According to rev-vdW-DF2//r2SCAN+rVV10, CH3F adsorbed on amorphous SiO2 with 4.1 OH per nm² (coverage 0.69 per nm², intact) (remark: the same calculation in r2SCAN+rVV10 missed its lab check; one small patch, and a learned potential made the glass; the surface is metastable, as it has a lower form) has an adsorption energy (negative if bound) of -0.50 eV.

According to ωB97M-V/SMD//B3LYP-D4 with 12 explicit outer waters and a learned potential's vibrations, the aqueous conversion of [WO2(C4H4O6)(OH)]⁻ (octahedral, singlet, ligand bound by 1 alcohol O and 2 carboxyl O, protonated at alcohol O and carboxyl O) to [WO2(C4H4O6)(OH)]⁻ (trigonal bipyramidal, singlet, ligand bound by 1 alcohol O and 1 carboxyl O, protonated at alcohol O and carboxyl O) (ligand, in any protonation state: L-tartrate) (remark: not checked against measurements; unsure by about 10 kJ/mol) has a standard Gibbs energy change at 25 °C of 2.0 kJ/mol.

According to HSE06 ΔSCF on r2SCAN geometries, the nearest metal to an H on metal at an O vacancy holding one H (charge +1) in a-InGaZnO (In:Ga:Zn = 2:1:1) (remark: not checked against measurements; a learned potential made the glass; without the cell's charged background, about 0.2 eV higher per unit of positive charge) has a core-level Ga 2p binding-energy shift (relative to its element's mean in the defect-free film, mean over 7 sites where that is Ga) of 0.31 eV, a core-level Ga 2p binding-energy shift (relative to its element's mean in the defect-free film, lowest of 7 sites where that is Ga) of -0.05 eV and a core-level Ga 2p binding-energy shift (relative to its element's mean in the defect-free film, highest of 7 sites where that is Ga) of 0.63 eV.

At the scalar-relativistic ωB97M-V level, an isolated pair of neutral Mo and Lu atoms (lowest electronic state found, relative to the separate atoms) (remark: not checked against measurements) shows an interaction energy (1.4 Å apart) of 29.49 eV, an interaction energy (1.5 Å apart) of 17.56 eV, an interaction energy (1.6 Å apart) of 10.23 eV, an interaction energy (1.8 Å apart) of 2.873 eV, an interaction energy (2 Å apart) of 0.142 eV and an interaction energy (2.2 Å apart) of -0.689 eV.

According to r2SCAN + T-matrix and Boltzmann transport, N on As's site in cubic BAs [F-43m] (neutral, 1e20 defects/cm³) (remark: this method missed its lab check) has a mean phonon-defect scattering rate (1.5 THz) of 0.15 ns⁻¹, a mean phonon-defect scattering rate (2 THz) of 0.45 ns⁻¹, a mean phonon-defect scattering rate (3 THz) of 2.0 ns⁻¹, a mean phonon-defect scattering rate (4 THz) of 8.1 ns⁻¹, a mean phonon-defect scattering rate (6 THz) of 49 ns⁻¹ and a mean phonon-defect scattering rate (8 THz) of 72 ns⁻¹.

At the r2SCAN-D4//ωB97X-D3(BJ) level, the gas-phase dissociation PI3 → PI2 + I (remark: not checked against measurements) shows a bond dissociation energy at 0 K of 1.80 eV.

At the HSE06 on r2SCAN geometries level, a Ga atom (neighbours O at 1.84, 1.87 and 1.91 Å; H at 1.57 Å; nearest metal Ga at 2.98 Å; 1.57 Å from the defect) at interstitial H (charge -1; as H on metal; nearest metals Ga at 1.6 Å, In at 2.4 Å, Zn at 2.9 Å, Ga at 2.9 Å and Ga at 3.0 Å) in a-InGaZnO (In:Ga:Zn = 1:3:6) (remark: such values missed their lab check; a learned potential made the glass; usually not the lowest form at this charge) shows a quadrupole coupling C_Q of ⁷¹Ga of 20.0 MHz and a field-gradient asymmetry η of 0.72.

At the HSE06 level, the P(Si)–V(C) complex in 4H-silicon carbide [P6_3mc, #186] (4H polytype, charge +2, spin 1/2, on the quasi-cubic site of C and the quasi-cubic site of Si, about C3v symmetry, nucleus: Si with 4 C at 1.87 to 1.88 Å, 5.16 Å from the atom with the most spin) (remark: the isotropic part lacks core polarization) shows an isotropic ²⁹Si hyperfine coupling a of -35.8 MHz and an axial ²⁹Si hyperfine coupling b (A∥ = a + 2b) of -0.54 MHz.

At the ωB97M-V//ωB97X-D3(BJ) level, the gas-phase EI fragmentation pathway Mn(O2CH)2 + e⁻ → [Mn(O2CH)]⁺ + O2CH + 2e⁻ (remark: not checked against measurements) shows a thermochemical threshold energy at 0 K of 12.25 eV.

At the r2SCAN ΔSCF on r2SCAN+rVV10 geometries level, a C atom (bonded to H and 2 C, and to Ir of the surface; C-C 1.44 to 1.45 Å, C-surface Ir 2.34 Å) of intact adsorbed CoCp2 on clean Ir(111) (0.98 nm⁻² coverage) (remark: not checked against measurements; partly dissociated, with a bond stretched by over 18%) shows a core-level C 1s binding-energy shift (relative to C bonded to 4 H in gaseous CH4, after adding the adsorbate-free surface's work function) of -1.04 eV, an initial-state part of the C 1s shift (relative to C bonded to 4 H in gaseous CH4, after adding the adsorbate-free surface's work function) of 3.25 eV and a final-state (screening) part of the C 1s shift (relative to C bonded to 4 H in gaseous CH4, after adding the adsorbate-free surface's work function) of -4.29 eV.

At the optB88-vdW//rev-vdW-DF2 level, MeCp adsorbed on Sc/Si-terminated ScSi(010) (axes c < a < b) (remark: the same calculation in rev-vdW-DF2 missed its lab check) shows a formation energy (against CH4(g) and H2(g)) of 4.16 eV.

At the HSE06 level, an N vacancy near the interface of SiO2 on Si3N4 (3.6 Å into the amorphous Si3N4 from interface 2, at a site bonded to 3 Si) (remark: one site in one model; this method missed its lab check) shows an effective correlation energy U (charge -1) of 0.87 eV.